Computed values

crystal  case  functional  remark  result
initially bare amorphous HfO₂ surface at an adsorbed HCl coverage of 10.0 nm⁻²  reaction HCl(g) → HCl(surface, split or whole), 1.20 nm² cell  HSE06//r2SCAN+rVV10  not checked against measurements; a rebuilt layer, which a real surface needn't reach; one patch of a glass that a learned potential made  mean reaction energy between zero coverage and this coverage -0.90 eV; coverage-averaged reaction energy, 7.5 nm⁻² → this coverage -0.32 eV
Si(100)-(2×1):H,OH (one OH and one H per dimer, every OH on the same side of the row) after substituting Cl for 0.8 OH per nm²  reaction OH(surface) + 1/2 Cl2(g) → Cl(surface) + 1/2 O2(g) + 1/2 H2(g), 1.18 nm² cell  rev-vdW-DF2//r2SCAN+rVV10  r2SCAN+rVV10 missed its lab check on metals  mean reaction energy between zero coverage and this coverage 1.35 eV